Computed values

[r²SCAN] Pd5Se (010) surface (C2/m), 6.5 Å thin film: mean nearest-neighbour (NN) spacing = 2.511 Å, film thickness measured between the outermost atomic centers = 4.501 Å, closest atom–atom distance = 2.447 Å
[GGA-PBEsol] Ti3AgTe6 (R-3), (11-20) surface, 9.8 Å film: mean nearest-neighbour (NN) spacing = 2.690 Å, film thickness measured between the outermost atomic centers = 9.182 Å, closest atom–atom distance = 2.588 Å
[HSE] Pb5SSe2Te2 (100) surface (Immm), 8.8 Å thin film: mean nearest-neighbour (NN) spacing = 2.869 Å, film thickness measured between the outermost atomic centers = 7.053 Å, closest atom–atom distance = 2.731 Å
[GGA-PBEsol] Cl2Cs2F4Se (101) surface (I4/m), 5.8 Å thin film: mean nearest-neighbour (NN) spacing = 2.265 Å, film thickness measured between the outermost atomic centers = 2.995 Å, closest atom–atom distance = 1.916 Å
[GGA-PBEsol] Ni5Rh4, (100)-oriented film, film thickness ~8 Å, {110}-oriented with respect to the parent cubic axes, Co in place of the outermost Ni: mean nearest-neighbour (NN) spacing = 2.452 Å, separation of the outermost nuclei along the surface normal = 6.351 Å, minimum distance d_min from a substitution site to any atom in the rest of the slab = 2.339 Å
[GGA-PBEsol] In8Zn (101) surface (I4/mmm), 8.2 Å thin film: mean nearest-neighbour (NN) spacing = 2.892 Å, film thickness measured between the outermost atomic centers = 5.892 Å, closest atom–atom distance = 2.781 Å
[r²SCAN] BaCu2P2 (100) surface (P4/nmm), 8.5 Å thin film: mean nearest-neighbour (NN) spacing = 2.475 Å, film thickness measured between the outermost atomic centers = 6.949 Å, closest atom–atom distance = 2.292 Å
[HSE06+D3] tellurium trioxide (C2/m), two-dimensional crystal, 1 ML: mean nearest-neighbour (NN) spacing = 1.932 Å, separation of the outermost nuclei along the surface normal = 2.144 Å, cell length a = 5.141 Å
[r²SCAN] MoTa6 (101) surface (I4/mmm), 9.6 Å thin film: mean nearest-neighbour (NN) spacing = 2.736 Å, film thickness measured between the outermost atomic centers = 8.721 Å, closest atom–atom distance = 2.588 Å
[GGA-PBEsol] MgIn8, (001) film, about 10 Å thick, with Al for the outermost In: mean nearest-neighbour (NN) spacing = 2.984 Å, separation of the outermost nuclei along the surface normal = 7.465 Å, minimum distance d_min from a substitution site to any atom in the rest of the slab = 3.053 Å
[HSE] S2Sc2Te (010) surface (Immm), 7.6 Å thin film: mean nearest-neighbour (NN) spacing = 2.581 Å, film thickness measured between the outermost atomic centers = 6.396 Å, closest atom–atom distance = 2.450 Å
[r²SCAN] Fe3Ni2 (100) surface (Pmna), 8.0 Å thin film: mean nearest-neighbour (NN) spacing = 2.381 Å, film thickness measured between the outermost atomic centers = 6.217 Å, closest atom–atom distance = 2.313 Å